thermal ALD of Ru on Ru(10-15) from Ru(C6H6)(chd), then O3, doses: 10 Pa for 2 s then 100 Pa for 10 s, with 5 s purges, chd: 1,3-cyclohexadiene
functional: a mean-field microkinetic model on RPBE//rev-vdW-DF2 (worse than guessing on published processes)
remark: this model missed its lab check; every site acts as a step edge in the model; the precursor already loosens a ligand as it lands; the model has no sink for the precursor's carbon, so any that stays limits growth; saturation is unsure, as dense layers rebuild the surface; no growth of Ru, with solid RuO2 favoured; that may be false, as this functional puts deposition too far uphill
net growth per cycle (GPC) of Ru at 100 °C: 0.00 atoms/nm²